First-principles data

Crystal & Space group & System & Theory & Result \\
\hline
BaIn2Te4 & P4/nbm & - & r2SCAN+D3(BJ)-ATM & E$_{form}$ -0.97 eV atom⁻¹ \\
FePt$_{4}$ & R$\bar{3}$m & (10$\bar{1}$1)-oriented surface, film thickness 9.4 Å & r²SCAN & average nearest-neighbor distance 2.602 Å; slab thickness d between the centres of the outermost atoms 9.083 Å; shortest interatomic distance d$_{min}$ 2.546 Å \\
AsS$_{4}$Sc & I$\bar{4}$ & - & r2SCAN+D3(BJ)-ATM & mean atomic volume 24.9 Å^3/atom \\
GaIn$_{3}$Se$_{4}$ & Cm & atomically thin sheet, 1 monolayer & HISS+SOC & theoretical smallest valence-to-conduction band gap at the same k-point 2.694 eV \\
LiCaGaN2 & P21/c & - & HSE & theoretical smallest valence-to-conduction band gap at the same k-point 3.517 eV \\
Ta$_{11}$W & Cmmm & - & PET-OMat-S (machine-learned potential) & E$_{form}$ -0.01 eV atom⁻¹ \\
AgMg$_{6}$Rh & I4/mmm & (100)-oriented surface, film thickness 6.8 Å & r²SCAN & surface energy per unit area 0.96 J m⁻² \\
Al$_{10}$Cu$_{2}$Pt$_{3}$ & I4/mmm & neutral Al-site vacancy (next to 6 Al, 2 Cu and 2 Pt), 30-atom simulation cell & r2SCAN-L & density of electronic states g(E) within roughly 0.4 eV on either side of the Fermi level 0.373 states/eV per atom \\
Al$_{3}$Co$_{2}$ & R$\bar{3}$m & - & LDA & theoretical electronic band gap 0.00 eV \\
AgBa$_{2}$ & P$\bar{3}$m1 & (10$\bar{1}$0)-oriented surface, film thickness 16.4 Å & HSE & work function Φ 2.26 eV \\
Cu2CeLiP2(11-20) surface & P-3m1, no. 164 & 7.9 Å film & GGA-PBEsol & surface energy per unit area 1.28 J m⁻² \\
AgInLaSr & - & (110)-oriented film, thickness t ≈ 8 Å & optB86b-vdW & theoretical electronic band gap 0.00 eV \\
O$_{4}$SiZn$_{2}$-II & - & Mo-for-Si substitution, 1 out of 6 & DD-r2SCANH & theoretical HOMO-LUMO energy gap ΔE$_{HL}$ 3.195 eV; total spin moment per cell 2 μ_B; highest spin magnetic moment among all atomic sites 1.167 μ_B \\
Ag$_{7}$Ba$_{3}$Pd$_{2}$ & C2/m & neutral Pd antisite on the Ag site (6-fold site), 36-atom simulation cell & r²SCAN & density of electronic states g(E) within roughly 0.4 eV on either side of the Fermi level 0.444 states/eV per atom \\
B$_{2}$BeC$_{2}$ & Pmmn & neutral Li interstitial defect, 40-atom simulation cell & MS0 & theoretical largest energy gap near the Fermi level 0.676 eV; theoretical HOMO-LUMO energy gap ΔE$_{HL}$ 0.000 eV \\
Ti3CrPt12 & P4/mmm & neutral Pt vacancy (site 3 of 5), 32-atom cell & r2SCAN+rVV10 & density of electronic states g(E) within roughly 0.4 eV on either side of the Fermi level 0.560 states/eV per atom; spin polarization near the Fermi level 29.98 %; total spin moment per cell 7.028 μ_B; highest spin magnetic moment among all atomic sites 3.525 μ_B \\